Calculated properties

monoclinic AlAsPY in Cc, no. 9; HSE; ρ_calc: 4.144 g/cc; ⟨d_NN⟩: 2.490 angstrom; lattice parameter a: 8.270 angstrom; unit cell dimension b: 10.15 angstrom; lattice constant c: 5.856 angstrom; conventional unit-cell parameter β: 133.7 °
MgZrPdAl in F-43m; r²SCAN; ρ_calc: 5.779 g/cc; ⟨d_NN⟩: 2.853 angstrom; lattice parameter a: 6.589 angstrom; average distance from the Al site to its 8 nearest neighbors: 2.853 angstrom